Simulation summary

Crystal; Space group; System; Theory; Remark; Result; experimental value
Ag2 La1 Mg1; R-3m; -; PBEsol; -; lowest optical phonon frequency at Γ (imaginary shown as negative) 86.77 cm^-1; -
Ir3 Rh1; Pm-3m; -; HSE06; -; lowest optical phonon frequency at Γ (imaginary shown as negative) 144.4 cm^-1; -
Ag1 Cu1 Ga2 Ti2; P-6m2; at 12 GPa; PBEsol; -; lowest optical phonon frequency at Γ (imaginary shown as negative) 82.01 cm^-1; -
ordered CdSe0.5Te0.5; I-42d; at 1 GPa; r2SCAN; -; lowest optical phonon frequency at Γ (imaginary shown as negative) 35.84 cm^-1; -
N1 P1 Sc2; P4/mmm; at 3 GPa; rVV10; -; lowest optical phonon frequency at Γ (imaginary shown as negative) -167.2 cm^-1; -
ordered Mg0.5Hg0.5Se0.75Te0.25; R3m; -; MACE-MPA-0 (machine-learned potential); -; lowest optical phonon frequency at Γ (imaginary shown as negative) 20.66 cm^-1; -
Ru3 Ti4 W1; I4/mmm; -; PBEsol; -; "lowest optical phonon frequency at Γ (imaginary shown as negative) 134.3 cm^-1; ρ_ab (phonon-limited, 300 K) 17.43 μΩ cm; c-axis electron-phonon resistivity at 300 K 25.16 μΩ cm; electron-phonon interaction constant lambda 0.518; electronic MFP λ_e (T = 300 K) 5.997 nm"; -
Mo1 Nb2 Ru1; C2/m; -; PET-MAD-S 1.6 (machine-learned potential); -; lowest optical phonon frequency at Γ (imaginary shown as negative) 96.00 cm^-1; -
As1 Ga4 In3 P6; R3m; +3% biaxial strain in the (0001) plane, other dimensions held; HSE06; -; lowest optical phonon frequency at Γ (imaginary shown as negative) 37.35 cm^-1; -
Pd1 S8 Sr1 V2; P-3; -; PET-MAD-S 1.6 (machine-learned potential); -; lowest optical phonon frequency at Γ (imaginary shown as negative) 42.95 cm^-1; -
MgCaO2; R-3m; on the lattice of MgCdO2; PBEsol; -; "lowest optical phonon frequency at Γ (imaginary shown as negative) 216.8 cm^-1; ε_∞ (isotropic average) 3.680; n_∞ (orientational average) 1.918; n_e − n_o 0.004"; -
RuAsTe; P21/c; +1.8% shear strain between [100] and [010]; HSE06; -; lowest optical phonon frequency at Γ (imaginary shown as negative) 103.6 cm^-1; -
Nb4 Ta3; I4/mmm; +0.75% biaxial strain in the (110) plane; PET-OMat-S (machine-learned potential); -; lowest optical phonon frequency at Γ (imaginary shown as negative) 26.72 cm^-1; -
1T-tin(IV) selenide; -; -; rVV10; doubtful: it relaxed to a cell whose proportions differ from the given one's by over 8%; lowest optical phonon frequency at Γ (imaginary shown as negative) 118.0 cm^-1; -
ordered In0.6Ga0.4As0.2Sb0.8; R3m; -; SOGGA; -; lowest optical phonon frequency at Γ (imaginary shown as negative) 25.54 cm^-1; -
CaYSeS; R3m; -; PBEsol; -; lowest optical phonon frequency at Γ (imaginary shown as negative) 157.5 cm^-1; -
hafnium disulphide; R-3m; -; vdW-DF-cx; -; lowest optical phonon frequency at Γ (imaginary shown as negative) 149.3 cm^-1; -
NiTe2; Pnnm; -; PBEsol; -; lowest optical phonon frequency at Γ (imaginary shown as negative) 62.99 cm^-1; -
In2S3; C2/m; on the lattice of Sn2S3; rVV10; doubtful: it relaxed to a cell whose proportions differ from the given one's by over 8%; lowest optical phonon frequency at Γ (imaginary shown as negative) -107.3 cm^-1; -
Hg3 Se1 Sn1 Te3; P4/mmm; on the lattice of Pb3SnSeTe3; PBEsol; -; lowest optical phonon frequency at Γ (imaginary shown as negative) -58.38 cm^-1; -
rhombohedral perovskite potassium niobium oxide; -; -; r2SCAN; -; "lowest optical phonon frequency at Γ (imaginary shown as negative) 187.0 cm^-1; orientation-averaged phonon thermal conductivity at 300 K 9.699 W/m·K; in-plane (⊥ c) lattice thermal conductivity at 300 K 10.12 W/m·K; lattice thermal conductivity in the c direction at 300 K 8.848 W/m·K; directionally averaged lattice thermal conductivity at 300 K without isotope scattering 9.761 W/m·K"; KNbO3 (orthorhombic, Amm2): thermal conductivity = 4 W/(m K)
Al1 Mo1 Ni2; P4/mmm; -; HSE06; -; lowest optical phonon frequency at Γ (imaginary shown as negative) 156.5 cm^-1; -
Ga3 P3 S3 Tl2; Pm; on the lattice of Tl2In3P3S3; HSE06; -; lowest optical phonon frequency at Γ (imaginary shown as negative) 33.10 cm^-1; -
NbTaCo; Imma; on the lattice of NbTaV; MACE-MPA-0 (machine-learned potential); -; lowest optical phonon frequency at Γ (imaginary shown as negative) 46.12 cm^-1; -
Ti3Pt2PdGa2Al; Amm2; -; PBEsol; -; lowest optical phonon frequency at Γ (imaginary shown as negative) 85.05 cm^-1; -
MnCoRuSn; Pmmm; -; r2SCAN; -; lowest optical phonon frequency at Γ (imaginary shown as negative) 101.7 cm^-1; -
GaAl3N3As; P3m1; -; PBEsol; -; lowest optical phonon frequency at Γ (imaginary shown as negative) 57.41 cm^-1; -
ordered Ge0.75Sn0.25Te; R-3m; -; r2SCAN; -; lowest optical phonon frequency at Γ (imaginary shown as negative) -97.56 cm^-1; -
Fe7 Mn2; P-31m; -; PBEsol; "not the ground state; doubtful: the cells may be in different spin or electronic states, so their differences needn't come from the stated change"; lowest optical phonon frequency at Γ (imaginary shown as negative) 158.7 cm^-1; -
Bi1 N1 Y2; P4/nmm; -1% biaxial strain in the (110) plane; PBEsol; -; lowest optical phonon frequency at Γ (imaginary shown as negative) 49.73 cm^-1; -
As5 Ga4 In2 P1; Pmm2; -; PBEsol; -; lowest optical phonon frequency at Γ (imaginary shown as negative) 46.96 cm^-1; -
ordered PbSe0.8Te0.2; R-3m; +2% biaxial strain in the (0001) plane; r2SCAN; -; lowest optical phonon frequency at Γ (imaginary shown as negative) -32.34 cm^-1; -